Calculated properties

Task: estimate the HSE06 on r2SCAN geometries result for an In atom (bonded to 6 O; 3.65 Å from the defect) at interstitial H (charge -1; as a hydroxyl; nearest metals In at 2.7 Å, In at 2.8 Å, Zn at 2.9 Å, In at 3.2 Å and In at 3.3 Å) in amorphous mixed oxide of indium, gallium and zinc in the atomic proportions 10:1:1 (remark: such values missed their lab check, which had only other elements; a learned potential made the glass; it may ionize in a larger cell; metals trap two of the electrons, and in HSE06 such forms are almost never as stable as charge +1).
Answer: quadrupole coupling C_Q of ¹¹⁵In 290 MHz

Q: What does r2SCAN give for an In atom (bonded to 6 O at 2.11 to 2.28 Å) in amorphous In-Ga-O with In:Ga = 2:1 (defect-free, melt-quenched sample 5) (remark: such values missed their lab check, which had only other elements; a learned potential made the glass)?
A: The quadrupole coupling C_Q of ¹¹⁵In is 171 MHz and the field-gradient asymmetry η is 0.79.

Task: estimate the LAK on r2SCAN geometries result for an In atom (neighbours O at 2.06, 2.07 and 2.10 Å; H at 1.72 Å; nearest metal Ga at 2.89 Å; 1.72 Å from the defect) at interstitial H (charge -1; as H on metal; nearest metals In at 1.7 Å, In at 2.3 Å, Ga at 3.0 Å, In at 3.1 Å and Ga at 3.1 Å) in amorphous In-Ga oxide (In:Ga = 1:2) (remark: such values missed their lab check, which had only other elements; a learned potential made the glass; usually not the lowest form at this charge).
Answer: quadrupole coupling C_Q of ¹¹⁵In 390 MHz and field-gradient asymmetry η 0.66

Task: estimate the r2SCAN result for an In atom (neighbours O at 2.11, 2.16, 2.17 and 2.21 Å; H at 1.77 Å; nearest metal Zn at 2.98 Å; 1.77 Å from the defect) at an O vacancy holding two H (charge 0; as two H on metals; the missing O was bonded to 1 In and 2 Zn; nearest metals Zn at 1.9 Å, In at 2.1 Å, Zn at 2.1 Å, Zn at 2.8 Å and Zn at 3.0 Å) in amorphous mixed oxide of indium, gallium and zinc in the atomic proportions 5:1:6 (remark: such values missed their lab check, which had only other elements; a learned potential made the glass; includes a lasting rearrangement of the glass).
Answer: quadrupole coupling C_Q of ¹¹⁵In 339 MHz and field-gradient asymmetry η 0.56

Task: estimate the HSE06 on r2SCAN geometries result for an In atom (bonded to 6 O at 2.08 to 2.43 Å) in amorphous In-Zn-O with In:Zn = 2:1 (defect-free, melt-quenched sample 4) (remark: such values missed their lab check, which had only other elements; a learned potential made the glass).
Answer: quadrupole coupling C_Q of ¹¹⁵In -288 MHz

Q: What does HSE06 on r2SCAN geometries give for an In atom (bonded to 5 O; 3.85 Å from the defect) at interstitial H (charge -1; as H on metal; nearest metals In at 1.8 Å, In at 2.2 Å, In at 2.5 Å, Ga at 3.0 Å and Ga at 3.2 Å) in amorphous In-Ga-O with In:Ga = 1:1 (remark: such values missed their lab check, which had only other elements; a learned potential made the glass; usually not the lowest form at this charge; the sign means little, as η is near 1)?
A: The quadrupole coupling C_Q of ¹¹⁵In is 101 MHz.

Q: What does HSE06 on r2SCAN geometries give for an In atom (bonded to 6 O; 3.89 Å from the defect) at an O vacancy (charge 0; the missing O was bonded to 1 In and 3 Zn; nearest metals Zn at 1.5 Å, In at 1.9 Å, Zn at 2.3 Å, Zn at 2.5 Å and Zn at 3.7 Å) in amorphous mixed oxide of indium, gallium and zinc in the atomic proportions 2:1:2 (remark: such values missed their lab check, which had only other elements; a learned potential made the glass; the sign means little, as η is near 1)?
A: The quadrupole coupling C_Q of ¹¹⁵In is 138 MHz.

Q: What does LAK on r2SCAN geometries give for an In atom (bonded to 5 O; to 6 O without the defect; 2.43 Å from the defect) at an O vacancy (charge 0; the missing O was bonded to 2 In, 1 Ga and 1 Zn; nearest metals Zn at 1.7 Å, Ga at 1.7 Å, In at 2.4 Å, In at 2.4 Å and Ga at 3.3 Å) in amorphous mixed oxide of indium, gallium and zinc in the atomic proportions 4:1:1 (remark: such values missed their lab check, which had only other elements; a learned potential made the glass)?
A: The quadrupole coupling C_Q of ¹¹⁵In is 168 MHz.

Q: What does LAK on r2SCAN geometries give for an In atom (bonded to 5 O; 3.95 Å from the defect) at an O vacancy holding one H (charge +1; as H on metal; the missing O was bonded to 2 In and 1 Ga; nearest metals Ga at 1.9 Å, In at 1.9 Å, In at 2.5 Å, Ga at 2.9 Å and Zn at 3.0 Å) in amorphous mixed oxide of indium, gallium and zinc in the atomic proportions 2:3:1 (remark: such values missed their lab check, which had only other elements; a learned potential made the glass)?
A: The quadrupole coupling C_Q of ¹¹⁵In is 333 MHz.

Task: estimate the HSE06 on r2SCAN geometries result for an In atom (bonded to 6 O at 2.14 to 2.30 Å) in amorphous In-Zn-O with In:Zn = 1:2 (defect-free, melt-quenched sample 3) (remark: such values missed their lab check, which had only other elements; a learned potential made the glass).
Answer: quadrupole coupling C_Q of ¹¹⁵In 227 MHz

Task: estimate the HSE06 on r2SCAN geometries result for an In atom (bonded to 5 O; 2.48 Å from the defect) at interstitial H (charge -1; as a hydroxyl; nearest metals In at 2.5 Å, Zn at 2.7 Å, Zn at 2.7 Å, In at 3.6 Å and Ga at 3.6 Å) in reduced-density amorphous InGaZnO4 (ρ = 4.75 g cm⁻³) (remark: such values missed their lab check, which had only other elements; a learned potential made the glass; metals trap two of the electrons, and in HSE06 such forms are almost never as stable as charge +1).
Answer: quadrupole coupling C_Q of ¹¹⁵In 173 MHz

Q: What does HSE06 on r2SCAN geometries give for an In atom (bonded to 5 O; to 6 O without the defect; 2.36 Å from the defect) at an O vacancy (charge 0; the missing O was bonded to 2 In and 2 Zn; nearest metals In at 1.3 Å, Zn at 2.1 Å, In at 2.4 Å, Zn at 3.1 Å and Zn at 3.1 Å) in amorphous mixed oxide of indium, gallium and zinc in the atomic proportions 2:1:3 (remark: such values missed their lab check, which had only other elements; a learned potential made the glass)?
A: The quadrupole coupling C_Q of ¹¹⁵In is 153 MHz.

Q: What does HSE06 on r2SCAN geometries give for an In atom (bonded to 5 O; 3.31 Å from the defect) at interstitial H (charge -1; as H on metal; nearest metals Zn at 1.7 Å, In at 2.0 Å, Zn at 2.5 Å, Zn at 3.2 Å and In at 3.3 Å) in amorphous In-Zn-O with In:Zn = 5:1 (remark: such values missed their lab check, which had only other elements; a learned potential made the glass; usually not the lowest form at this charge)?
A: The quadrupole coupling C_Q of ¹¹⁵In is 116 MHz.

Q: What does LAK on r2SCAN geometries give for an In atom (bonded to 6 O; 3.90 Å from the defect) at interstitial H (charge -1; as a hydroxyl; nearest metals In at 2.6 Å, In at 2.6 Å, In at 2.9 Å, In at 3.2 Å and In at 3.5 Å) in amorphous In-Ga oxide (In:Ga = 3:1) (remark: such values missed their lab check, which had only other elements; a learned potential made the glass; metals trap two of the electrons, and in HSE06 such forms are almost never as stable as charge +1)?
A: The quadrupole coupling C_Q of ¹¹⁵In is 216 MHz.

Task: estimate the LAK on r2SCAN geometries result for an In atom (bonded to 6 O; 3.48 Å from the defect) at an O vacancy holding one H (charge +1; as H on metal; the missing O was bonded to 2 In, 1 Ga and 1 Zn; nearest metals Ga at 1.8 Å, Zn at 2.3 Å, In at 2.6 Å, In at 2.9 Å and In at 3.1 Å) in amorphous mixed oxide of indium, gallium and zinc in the atomic proportions 3:1:1 (remark: such values missed their lab check, which had only other elements; a learned potential made the glass).
Answer: quadrupole coupling C_Q of ¹¹⁵In 295 MHz

Task: estimate the HSE06 on r2SCAN geometries result for an In atom (bonded to 5 O; to 6 O without the defect; 2.47 Å from the defect) at an O vacancy holding one H (charge +1; as H on metal; the missing O was bonded to 4 In; nearest metals In at 2.3 Å, In at 2.4 Å, In at 2.5 Å, In at 2.6 Å and In at 3.5 Å) in amorphous In2O3 (remark: such values missed their lab check, which had only other elements; a learned potential made the glass).
Answer: quadrupole coupling C_Q of ¹¹⁵In 283 MHz